Computed values

Crystal & Symmetry & System & Functional & Result \\
\hline
BeZnSe2 & R3m & +1% biaxial strain in the (0001) plane & PBEsol & G$_{H}$ 36.71 GPa; Young's modulus E in the Hill approximation 93.17 GPa; elastic tensor component C$_{11}$ 117.8 GPa; elastic tensor component C$_{12}$ 40.97 GPa; elastic tensor component C$_{13}$ 37.09 GPa \\
rock-salt LaP & Fm$\bar{3}$m & at 6 GPa & PBEsol & elastic tensor component C$_{44}$ 29.73 GPa; Poisson's ratio (Hill) 0.286; polycrystalline P-wave velocity 5.436 km s⁻¹; shear sound speed (polycrystalline) 2.975 km s⁻¹; θ$_{D}$ from the mean sound velocity 338.0 K \\